MgSc₃Ni₈ (No. 8), point defect Co_Ni (site 1 of 4), 1-in-24 replacement / r²SCAN / substitution energy E_sub: 0.50 eV
WAl₅ (No. 182), point defect Ba_W, 1-in-8 replacement / HSE06 / substitution energy E_sub: 6.19 eV
Zr₂Al₂Si₂C₅ (No. 166), point defect O_C (4-fold site), 1-in-15 replacement / MACE-MPA-0 (machine-learned potential) / substitution energy E_sub: -3.50 eV
NaLa2FeO6 (R-3), Co substituting for Fe, 1 in 4 / r²SCAN / substitution energy E_sub: 1.90 eV
L11 PtCu (R-3m), In substituting for Pt, 1 in 16 / MS0 (remark: doubtful: it includes the strain energy of another functional's geometry) / substitution energy E_sub: 0.16 eV
Hf₂Ge (No. 140), point defect Sb_Hf, 1-in-16 replacement / PBEsol / substitution energy E_sub: 1.76 eV
chalcopyrite ZnSiP₂ (No. 122), point defect Sb_Si, 1-in-8 replacement / HSE06 (remark: doubtful: it includes the strain energy of another functional's geometry) / substitution energy E_sub: 2.52 eV
Ir₅Rh₃ (No. 65), point defect Ag_Rh (next to 10 Ir and 2 Rh), 1-in-12 replacement / r²SCAN+SOC (remark: doubtful: it includes the strain energy of another functional's geometry) / substitution energy E_sub: 1.66 eV
LaSc2BiO6 (Pmm2), Pb substituting for Bi, 1 in 4 / HSE06 (remark: doubtful: it includes the strain energy of another functional's geometry) / substitution energy E_sub: 2.07 eV
K2CN2 (C2/m), Sr substituting for K, 1 in 14 / r²SCAN+rVV10 / substitution energy E_sub: 0.92 eV
MgLaCuZn (No. 216), point defect Au_Mg, 1-in-8 replacement / r²SCAN / substitution energy E_sub: -0.17 eV
Ag₄Zn₂Al (No. 65), point defect In_Al, 1-in-4 replacement / r²SCAN+SOC / substitution energy E_sub: 0.25 eV
Sc4Pt2NiZn (R-3m), Ta substituting for Sc (14-fold site), 1 in 16 / r²SCAN / substitution energy E_sub: 1.50 eV
SrMg6Ge2 (P4/mmm), Zn substituting for Ge, 1 in 8 / MS-B86bl (remark: doubtful: it includes the strain energy of another functional's geometry) / substitution energy E_sub: 0.53 eV
Sc₅Sn₃ (No. 193), point defect Ga_Sn, 1-in-12 replacement / HSE06 (remark: doubtful: it includes the strain energy of another functional's geometry) / substitution energy E_sub: 0.33 eV
HgZn3Te4 (P1), Se substituting for Te (site 4 of 4), 1 in 16 / PET-OMAD-S (machine-learned potential) / substitution energy E_sub: -0.27 eV
Ba5Au2O8 (I4/mmm), Zn substituting for Au, 1 in 4 / r²SCAN / substitution energy E_sub: -0.65 eV
zircon (ZrSiO₄), point defect Cd_Si, 1-in-6 replacement / AM05 (remark: doubtful: it includes the strain energy of another functional's geometry) / substitution energy E_sub: 11.19 eV
MnCN₂ (No. 166), point defect P_N, 1-in-16 replacement / MACE-MPA-0 (machine-learned potential) / substitution energy E_sub: 1.96 eV
CaRuRhC2 (I-4m2), Pd substituting for Ru, 1 in 5 / r²SCAN-L (remark: doubtful: it includes the strain energy of another functional's geometry) / substitution energy E_sub: 0.64 eV
Sc₂SbO₂ (No. 139), point defect Bi_Sb, 1-in-5 replacement / PBEsol / substitution energy E_sub: 0.12 eV
MgHg₃Se₄ (No. 121), point defect In_Hg (site 1 of 2), 1-in-12 replacement / PET-OMAD-S (machine-learned potential) / substitution energy E_sub: -0.68 eV
LaZnNiGe2 (I-4m2), In substituting for Zn, 1 in 5 / r²SCAN / substitution energy E_sub: 0.81 eV
Hf₄SbAs₂P (No. 187), point defect Ga_Sb, 1-in-4 replacement / HSE06 (remark: doubtful) / substitution energy E_sub: 0.99 eV